r²SCAN run on a-InGaZnO4 obtained at a quenching rate of 3 K ps⁻¹, O atom (bonded to 1 In, 1 Ga and 2 Zn; 3.78 Å from the defect) at interstitial H (charge -1; as a hydroxyl; nearest metals Zn at 2.3 Å, Zn at 2.6 Å, Zn at 2.6 Å, In at 2.7 Å and Zn at 2.9 Å) (remark: such values missed their lab check; a learned potential made the glass; metals trap two of the electrons, and in HSE06 such forms are almost never as stable as charge +1; includes a lasting rearrangement of the glass) finished: ¹⁷O quadrupolar coupling constant C_Q = -3.12 MHz, asymmetry parameter of the nuclear quadrupole interaction = 0.64
LAK on r2SCAN geometries run on a-InGaZnO (In:Ga:Zn = 3:1:1), O atom (bonded to 2 In and 1 Ga at 1.81 to 2.18 Å), pristine structure from quench run 1 (remark: such values missed their lab check; a learned potential made the glass) finished: ¹⁷O quadrupolar coupling constant C_Q = 3.85 MHz
r2SCAN with semicore states run on amorphous In-Ga-Zn oxide (In:Ga:Zn = 1:1:2), O atom (bonded to 2 In and 2 Zn at 2.06 to 2.17 Å), defect-free, quenched sample 2 (remark: such values missed their lab check; a learned potential made the glass; the sign means little, as η is near 1) finished: ¹⁷O quadrupolar coupling constant C_Q = -2.87 MHz
LAK on r2SCAN geometries run on amorphous In-Ga-O with In:Ga = 1:1, O atom (bonded to 3 In and 1 Ga at 1.86 to 2.35 Å), pristine structure from quench run 4 (remark: such values missed their lab check; a learned potential made the glass) finished: ¹⁷O quadrupolar coupling constant C_Q = 3.77 MHz
r²SCAN run on a-InGaZnO (In:Ga:Zn = 1:3:6), O atom (bonded to 2 In, 1 Ga and 1 Zn at 1.85 to 2.32 Å), pristine structure from quench run 1 (remark: such values missed their lab check; a learned potential made the glass) finished: ¹⁷O quadrupolar coupling constant C_Q = 2.24 MHz, asymmetry parameter of the nuclear quadrupole interaction = 0.89
LAK on r2SCAN geometries run on amorphous In-Ga-Zn oxide (In:Ga:Zn = 5:1:6), O atom (bonded to 2 In and 1 Ga; 3.17 Å from the defect) at an O vacancy holding two H (charge +2; as one H on metal and a hydroxyl; the missing O was bonded to 3 In; nearest metals In at 2.0 Å, In at 2.3 Å, In at 2.6 Å, In at 2.9 Å and In at 3.3 Å) (remark: such values missed their lab check; a learned potential made the glass) finished: ¹⁷O quadrupolar coupling constant C_Q = 4.27 MHz
r2SCAN with semicore states run on a-InGaZnO (In:Ga:Zn = 1:4:1), O atom (bonded to 1 In, 1 Ga and 1 Zn at 1.80 to 2.20 Å), pristine structure from quench run 2 (remark: such values missed their lab check; a learned potential made the glass) finished: ¹⁷O quadrupolar coupling constant C_Q = 5.31 MHz
HSE06 on r2SCAN geometries run on a-InGaZnO (In:Ga:Zn = 1:3:2), O atom (bonded to 1 Ga and 2 Zn; 3.67 Å from the defect) at an O vacancy (charge +2; the missing O was bonded to 1 Ga and 2 Zn; nearest metals Zn at 2.4 Å, Zn at 2.6 Å, Ga at 2.8 Å, Ga at 3.4 Å and Ga at 3.4 Å) (remark: such values missed their lab check; a learned potential made the glass) finished: ¹⁷O quadrupolar coupling constant C_Q = 3.25 MHz